Calculated properties

Ga2PSb (R3m, no. 160), under biaxial strain of +1% in the (0001) plane | PBEsol | D(E) averaged from about 0.2 eV below to about 0.2 eV above E_F: 0.054 states/eV per atom
KVOSe (Pmm2, no. 25) | PBEsol | D(E) averaged from about 0.2 eV below to about 0.2 eV above E_F: 0.390 states/eV per atom | mean magnitude of the group velocity on the Fermi surface: 2.634 10⁵ m/s | spin polarization near E_F: 98.67 % | largest on-site spin moment: 1.823 μB
In2BP2Sb (I4mm, no. 107) | LDA | D(E) averaged from about 0.2 eV below to about 0.2 eV above E_F: 0.493 states/eV per atom
Si4GeSn3 (R3m, no. 160), under biaxial strain of -0.8% in the (0001) plane | r2SCAN | D(E) averaged from about 0.2 eV below to about 0.2 eV above E_F: 0.152 states/eV per atom
CrTiN2 (P4/mmm, no. 123), lattice parameters set to CrZrN2 values | PBE | D(E) averaged from about 0.2 eV below to about 0.2 eV above E_F: 0.436 states/eV per atom | mean magnitude of the group velocity on the Fermi surface: 4.560 10⁵ m/s | spin polarization near E_F: 5.31 % | Voigt–Reuss–Hill shear modulus: 99.90 GPa | isotropic Young's modulus in the Voigt–Reuss–Hill (VRH) scheme: 232.5 GPa | elastic stiffness c11: 275.7 GPa
CdBi2 (P6/mmm, no. 191), lattice parameters set to TlBi2 values | PBE | D(E) averaged from about 0.2 eV below to about 0.2 eV above E_F: 0.588 states/eV per atom | mean magnitude of the group velocity on the Fermi surface: 8.594 10⁵ m/s | free-carrier plasma energy averaged over all directions: 7.070 eV | Drude plasma frequency for light polarized in the basal plane: 6.401 eV | free-carrier plasma energy in the c direction: 8.247 eV | ⟨ρλ⟩ (orientational average): 10.53 10⁻¹⁶ Ω m²
T′-lanthanum copper oxide | AM05 (remark: doubtful) | D(E) averaged from about 0.2 eV below to about 0.2 eV above E_F: 0.120 states/eV per atom
TiMoN2 (Pmm2, no. 25), lattice parameters set to CrMoN2 values | PBE | D(E) averaged from about 0.2 eV below to about 0.2 eV above E_F: 0.070 states/eV per atom
Heusler MnRh2Ge (Fm-3m, no. 225) | AM05 | D(E) averaged from about 0.2 eV below to about 0.2 eV above E_F: 0.528 states/eV per atom | mean magnitude of the group velocity on the Fermi surface: 3.677 10⁵ m/s | spin polarization near E_F: 8.26 % | largest on-site spin moment: 3.781 μB
cubic niobium mononitride, under 3 GPa pressure | r2SCAN | D(E) averaged from about 0.2 eV below to about 0.2 eV above E_F: 0.497 states/eV per atom | mean magnitude of the group velocity on the Fermi surface: 8.188 10⁵ m/s
zirconium monosilicide (ZrSi) (Fm-3m, no. 225) | r2SCAN+rVV10 | D(E) averaged from about 0.2 eV below to about 0.2 eV above E_F: 0.219 states/eV per atom | mean magnitude of the group velocity on the Fermi surface: 4.686 10⁵ m/s | Voigt–Reuss–Hill shear modulus: 50.37 GPa | isotropic Young's modulus in the Voigt–Reuss–Hill (VRH) scheme: 132.3 GPa | elastic stiffness c11: 270.6 GPa | elastic stiffness c12: 41.89 GPa
Si5C4Ge (I-4m2, no. 119), ε = +1.5% along [001], all other strain components zero | r2SCAN | D(E) averaged from about 0.2 eV below to about 0.2 eV above E_F: 0.144 states/eV per atom | ΔE vs. the undeformed cell: 2.779 meV/atom | uniaxial stress (tension positive): 5.108 GPa
Na2AgSn (P63/mmc) | RPBE+D3 | D(E) averaged from about 0.2 eV below to about 0.2 eV above E_F: 0.557 states/eV per atom
HfTiN2 (P-6m2, no. 187) | r2SCAN | D(E) averaged from about 0.2 eV below to about 0.2 eV above E_F: 0.263 states/eV per atom
Ag2InSn (P-6m2, no. 187) | LDA | D(E) averaged from about 0.2 eV below to about 0.2 eV above E_F: 0.365 states/eV per atom
ReSTe (R3m) | r2SCAN | D(E) averaged from about 0.2 eV below to about 0.2 eV above E_F: 0.724 states/eV per atom | mean magnitude of the group velocity on the Fermi surface: 3.310 10⁵ m/s
MgAuGa (P-62m, no. 189), under biaxial strain of +1% in the (11-20) plane | r2SCAN | D(E) averaged from about 0.2 eV below to about 0.2 eV above E_F: 0.283 states/eV per atom | ΔE vs. the undeformed cell: 1.537 meV/atom | average in-plane stress (tensile positive): 1.452 GPa
TiNb2CN2 (I4mm, no. 107), +2.25% shear deformation between [001] and [100] | WC | D(E) averaged from about 0.2 eV below to about 0.2 eV above E_F: 0.407 states/eV per atom
CuZnSSe (P3m1, no. 156), under biaxial strain of +2% in the (10-10) plane | r2SCAN+D3(BJ) | D(E) averaged from about 0.2 eV below to about 0.2 eV above E_F: 0.488 states/eV per atom | mean magnitude of the group velocity on the Fermi surface: 3.784 10⁵ m/s
barium iron tantalate (Ba2FeTaO6) (P4/mmm, no. 123), under biaxial strain of -3% in the (001) plane | PBE (remark: not the ground state) | D(E) averaged from about 0.2 eV below to about 0.2 eV above E_F: 0.212 states/eV per atom | spin polarization near E_F: -51.08 % | largest on-site spin moment: 3.237 μB | ΔE vs. the undeformed cell: 24.12 meV/atom | average in-plane stress (tensile positive): -9.396 GPa
HgMnSSe (P3m1, no. 156), lattice parameters set to HgZnSSe values | PBEsol (remark: doubtful) | D(E) averaged from about 0.2 eV below to about 0.2 eV above E_F: 0.153 states/eV per atom | spin polarization near E_F: -17.40 %
Pb2Ge2Se3Te3 (Cm, no. 8), ε = +4.5% along [010], all other strain components zero | LDA | D(E) averaged from about 0.2 eV below to about 0.2 eV above E_F: 0.567 states/eV per atom | ΔE vs. the undeformed cell: 14.46 meV/atom | uniaxial stress (tension positive): 3.576 GPa
Rb2AgMnF6 (Fm-3m, no. 225) | PBEsol | D(E) averaged from about 0.2 eV below to about 0.2 eV above E_F: 0.210 states/eV per atom | spin polarization near E_F: 100 % | largest on-site spin moment: 3.740 μB
Li2CdPb (Fm-3m) | PBE+D3 | D(E) averaged from about 0.2 eV below to about 0.2 eV above E_F: 0.327 states/eV per atom | mean magnitude of the group velocity on the Fermi surface: 10.48 10⁵ m/s